DFT results

Crystal & Symmetry & Theory & Wavelength (dip in reflectance) [nm] & Reflectance (dip in reflectance) [%] \\
\hline
rock salt indium monotelluride & - & r2SCAN+rVV10 & 740 & 7 \\
Sn$_{2}$Cu$_{4}$Sr & I4/mcm, tetragonal & r²SCAN & 740 & 46 \\
ZnY$_{4}$N$_{2}$S & P$\bar{6}$m2, hexagonal & r²SCAN & 410 & 22 \\
IrZr & Pm$\bar{3}$m, cubic & r²SCAN & 550 & 29 \\
Sr2ZnGe3 & Fmmm & r²SCAN & 610 & 34 \\
Y3ScRh4 & P4/mmm & r²SCAN & 450 & 30 \\
NbNi2Zn2 & Cmmm & r²SCAN & 480 & 51 \\
YAsS & P4/nmm & r²SCAN & 480 & 25 \\
Bi$_{2}$AgPtBa & P4/nmm, tetragonal & r2SCAN+rVV10 & 650 & 39 \\
SnPd$_{4}$Mg$_{2}$Ca & R$\bar{3}$m, rhombohedral & r²SCAN & 450 & 42 \\
PtCaBaSi$_{3}$ & Fmmm, orthorhombic & r²SCAN & 520 & 36 \\
BiSr$_{2}$Se$_{4}$ & Pbam, orthorhombic & r2SCAN+rVV10 & 690 & 15 \\